First-principles data

| formula | space group | method | theoretical E_gap [eV] |
|---|---|---|---|
| Cs2MgPu2Se6 | C2/m, #12 | DFT-HSE06 | 1.31 |
| spinel Li2ZnMn3O8 | - | DFT-HSE06 | 3.48 |